DFT results

tetragonal copper(I) selenide (space group P4<sub>3</sub>2<sub>1</sub>2, no. 96) / r2SCAN / hole effective mass in the ab plane: 1.2 m₀ / m*<sub>h</sub>,∥c: 1.4 m₀; vs experiment: Cu2Se (phase not stated): hole mass = 0.5 m_e (300 K, approximate), hole mass = 0.5 m_e (300 K)
YMgInSn (space group Pmmm) / r2SCAN / Re(ε) at 633 nm: -11 / imaginary part of the dielectric function at 633 nm: 22